Computed values

With vdW-DF-cx, we obtain for CaCo2Ga3 (Cmcm, orthorhombic) a density of states within about 0.4 eV of the Fermi level of 0.691 states/eV per atom. With optPBE-vdW, we obtain for a neutral antimony monovacancy (V(Sb)) in Ba7BiSb2O2 (I4/mmm, tetragonal) (periodic cell with 24 atoms) (remark: doubtful) a density of states within about 0.4 eV of the Fermi level of 0.590 states/eV per atom. With DFT-r2SCAN, we obtain for a titanium atom occupying an indium lattice site (Ti(In)) in B2 PdIn (1 of 16 replaced) a density of states within about 0.4 eV of the Fermi level of 0.425 states/eV per atom. With DFT-PBEsol, we obtain for LaAgAl4Ge2 (R-3m, rhombohedral) a density of states within about 0.4 eV of the Fermi level of 0.269 states/eV per atom. Calculations on a titanium atom occupying a niobium lattice site (Ti(Nb)) in NbRu2Ni (P4/mmm, tetragonal) (1 of 8 replaced) with r2SCAN+SOC yield a density of states within about 0.4 eV of the Fermi level of 0.798 states/eV per atom. With DFT-PBEsol, we obtain for a gold atom occupying a nickel lattice site (Au(Ni)) in CsCl-type NiMn (1 of 16 replaced) a density of states within about 0.4 eV of the Fermi level of 0.804 states/eV per atom, a spin polarisation near the Fermi level of -44.44 %, a net spin moment of the cell of 68.21 μB and a largest spin moment on one atom of 3.437 μB. Calculations on HfTiNbMn3 (I4/mmm) with rVV10 yield a density of states within about 0.4 eV of the Fermi level of 0.926 states/eV per atom, a spin polarisation near the Fermi level of -32.93 % and a largest spin moment on one atom of 1.420 μB. Calculations on Sr substituting for La in LaIr2Zn2B (P4/mmm) (1 in 4) with DFT (LDA) yield a density of states within about 0.4 eV of the Fermi level of 0.295 states/eV per atom. Calculations on a nitrogen atom occupying a carbon lattice site (N(C)) in Y6In2C (Fm-3m, cubic) (1 of 4 replaced) with DFT-HSE06 yield a density of states within about 0.4 eV of the Fermi level of 0.623 states/eV per atom. With DFT (LDA), we obtain for VNi2Si3 (R3m, rhombohedral) a density of states within about 0.4 eV of the Fermi level of 0.531 states/eV per atom. With DFT-r2SCAN, we obtain for Ca2PdNi3As4 (P-4m2, tetragonal) a density of states within about 0.4 eV of the Fermi level of 0.534 states/eV per atom. Calculations on a neutral indium monovacancy (V(In)) (next to 6 Ag and 2 In) in Sr3Ag8In3 (C2/m, monoclinic) (periodic cell with 28 atoms) with HISS yield a density of states within about 0.4 eV of the Fermi level of 0.375 states/eV per atom. Calculations on a neutral ytterbium monovacancy (V(Yb)) in Yb2MnS4 thiospinel (periodic cell with 28 atoms) with DFT-PBEsol (remark: doubtful) yield a density of states within about 0.4 eV of the Fermi level of 2.153 states/eV per atom, a spin polarisation near the Fermi level of 71.53 % and a net spin moment of the cell of 10 μB. Calculations on ZnAs4 (P21/c, monoclinic) with DFT (LDA) yield a density of states within about 0.4 eV of the Fermi level of 0.139 states/eV per atom. With r2SCAN+SOC, we obtain for PdNi4In (F-43m, cubic) a density of states within about 0.4 eV of the Fermi level of 1.061 states/eV per atom. With DFT-HSE06, we obtain for Ge substituting for C (next to 3 Nb and 3 V) in TaNb4VC3 (P3m1) (1 in 12) a density of states within about 0.4 eV of the Fermi level of 0.365 states/eV per atom. Calculations on a neutral magnesium monovacancy (V(Mg)) (site 2 of 2) in Mg3Hf2TaN6 (C2/m, monoclinic) (periodic cell with 36 atoms) with DFT-PBEsol yield a density of states within about 0.4 eV of the Fermi level of 0.095 states/eV per atom. With HSE12s, we obtain for BaPtGaPbGe (Aem2, orthorhombic) a density of states within about 0.4 eV of the Fermi level of 0.324 states/eV per atom. Calculations on a neutral strontium monovacancy (V(Sr)) (9-fold site) in Sr2Ir2InSi (P4mm, tetragonal) (periodic cell with 24 atoms) with DFT-HSE06 yield a density of states within about 0.4 eV of the Fermi level of 0.322 states/eV per atom. Calculations on a neutral Ni vacancy in Y3Ni2AuIn3 (P31m) (27-atom cell) with DFT-PBEsol yield a density of states within about 0.4 eV of the Fermi level of 0.616 states/eV per atom. With DFT-r2SCAN, we obtain for HfSe4 (P4/mcc, tetragonal) a density of states within about 0.4 eV of the Fermi level of 0.112 states/eV per atom, a shear modulus (Hill average) of 33.61 GPa, a Young's modulus (Hill average) of 80.42 GPa, an elastic constant C11 of 110.1 GPa, an elastic constant C12 of 26.15 GPa and an elastic constant C13 of 2.80 GPa. With r2SCAN-L, we obtain for a selenium atom occupying a tellurium lattice site (Se(Te)) (next to 1 Ag and 3 Pt) in Pt3Ag3Te8 (R-3m, rhombohedral) (1 of 16 replaced) a density of states within about 0.4 eV of the Fermi level of 0.532 states/eV per atom. With DFT-HSE06, we obtain for a scandium atom occupying a tantalum lattice site (Sc(Ta)) (site 3 of 3) in Ta5Ru3 (P4/mmm, tetragonal) (1 of 20 replaced) (remark: doubtful: the cells may differ in a second way, such as a distortion that only some of them made, so their differences needn't come from the stated change) a density of states within about 0.4 eV of the Fermi level of 0.504 states/eV per atom. With DFT-PBEsol, we obtain for In substituting for Ag in Ba3Au3Ag2 (P21/m) (1 in 8) a density of states within about 0.4 eV of the Fermi level of 0.501 states/eV per atom. With DFT-HSE06, we obtain for Nb3Hg2 (I4/mmm, tetragonal) a density of states within about 0.4 eV of the Fermi level of 0.419 states/eV per atom. With r2SCAN-L, we obtain for a neutral aluminum monovacancy (V(Al)) (14-fold site) in CaNi4Al8 (C2/m, monoclinic) (periodic cell with 26 atoms) a density of states within about 0.4 eV of the Fermi level of 0.381 states/eV per atom. With r2SCAN+rVV10, we obtain for Cu substituting for Pd (5-fold site) in MgPd4Sn2 (R-3m) (1 in 16) a density of states within about 0.4 eV of the Fermi level of 0.416 states/eV per atom. With DFT-PBEsol, we obtain for the (11-20) surface of Sc2SeS (P63/mmc) (7.3 Å film) a density of states within about 0.4 eV of the Fermi level of 0.706 states/eV per atom. Calculations on WRh3 (P63/mmc, hexagonal) with r2SCAN+SOC yield a density of states within about 0.4 eV of the Fermi level of 0.689 states/eV per atom. With DFT (LDA), we obtain for a cobalt atom occupying an iron lattice site (Co(Fe)) in V6FeIr (Pm-3, cubic) (1 of 4 replaced) a density of states within about 0.4 eV of the Fermi level of 0.867 states/eV per atom. With OFR2, we obtain for a germanium atom occupying an aluminum lattice site (Ge(Al)) in MoRu3Al2 (P4/mmm, tetragonal) (1 of 8 replaced) a density of states within about 0.4 eV of the Fermi level of 0.581 states/eV per atom. Calculations on Mg2B (P-3m1, trigonal) with v2-sregTM yield a density of states within about 0.4 eV of the Fermi level of 0.302 states/eV per atom.